DFT results

We ran r²SCAN+rVV10 on a C atom (in C6H19HfN4; bonded to 3 H and C; one of 2 alike) of the adsorbed product of the step O-Hf(NEtMe)3* + N2H4 → O-Hf(NEtMe)2(NHNH2)* + HNEtMe (earlier: Hf(NEtMe)4 binds at O-H and loses NEtMe as HNEtMe) on (101) face of alpha-cristobalite SiO<sub>2</sub> carrying 4.9 hydroxyls per square nanometre as single silanols (at a coverage of 0.61/nm²) (remark: the product may have lower forms) and found that its bond distance R(C–H) is 1.09 angstrom, its internuclear distance of the carbon-carbon bond is 1.53 angstrom and its height h above the top non-H atom of the adsorbate-free slab is 1.9 angstrom.